Calculated properties

amorphous InGaZnO₄ quenched at 270 K/ps, O vacancy holding one H (charge 0; as H on metal; the missing O was bonded to 2 In and 2 Zn; nearest metals Zn at 1.9 Å, In at 2.0 Å, In at 2.5 Å, Zn at 2.8 Å and In at 3.5 Å) by r²SCAN (remark: not checked against measurements; a learned potential made the glass; this form is never the stable one in HSE06) → standard deviation of the complete electron paramagnetic resonance line shape from hyperfine coupling to indium, gallium and hydrogen nuclei 461.2 mT, overall ESR hyperfine broadening from In, Ga and H nuclei (standard deviation σ, single dominant nucleus excluded) 22.9 mT, spin delocalization (participation ratio, fraction of the ~170-atom cell) 0.039